Calculated properties

hybrid DFT (HSE06) predicts that monoclinic ordered ScAgAl<sub>0.5</sub>In<sub>0.5</sub> in Pm has a calculated band gap of 0.0 eV.

DFT-PBEsol gives hexagonal TiWRuC in P-6m2 (remark: without LO-TO splitting) an ω<sub>max</sub>(Γ) of 685 cm-1.

hybrid DFT (HSE06) gives rhombohedral YFO (YFeO<sub>3</sub>) in R-3c (on the lattice of LaFeO3) a maximum site-projected spin moment of 4.221 μB.

DFT (r2SCAN) predicts that TaPt2Ag in I4/mmm (on the lattice of HfPt2Ag) has a resistivity–mean free path product in the basal plane of 34.58 10⁻¹⁶ Ω m² and a ρλ figure of merit for c-axis transport of 30.64 10⁻¹⁶ Ω m².

DFT (r2SCAN) predicts that KAlS2 in C2 has a cell volume per atom of 30 Å3/atom.

PET-MAD-S 1.6 (machine-learned potential) gives θ-tantalum(III) nitride in P-6m2 (-0.75% biaxial strain in the (10-10) plane) a lowest optical-branch frequency at the BZ center (negative for an imaginary mode) of 504.2 cm-1.

DFT (r2SCAN) gives cubic RbLiSeO<sub>4</sub> in F-43m a calculated smallest direct gap of 4.723 eV.

MS0 predicts that tetragonal CaZrPd<sub>2</sub> in P4/mmm has an electronic density of states near the Fermi level (within about 0.2 eV) of 0.595 states/eV per atom.

MACE-MPA-0 (machine-learned potential) predicts that tetragonal CaY<sub>2</sub>Pt<sub>3</sub> in P4/mmm (remark: without LO-TO splitting) has an ω<sub>max</sub>(Γ) of 203 cm-1.

hybrid DFT (HSE06) predicts that In2Ga3P3Se3 in Pmm2 has a calculated smallest direct gap of 1.319 eV and a directionally averaged hole effective mass (harmonic mean) of 0.556 m0.

AM05 gives La5Lu3O12 in Pm (remark: doubtful: it includes the strain energy of another functional's geometry) an enthalpy of mixing ΔH<sub>mix</sub> from the Pnma end members La<sub>2</sub>O<sub>3</sub> and Lu<sub>2</sub>O<sub>3</sub> of 56.82 meV atom⁻¹.

DFT-PBEsol gives trigonal B<sub>2</sub>Al<sub>4</sub>N<sub>5</sub>P in P3m1 an electronic density of states near the Fermi level (within about 0.4 eV) of 0.074 states/eV per atom.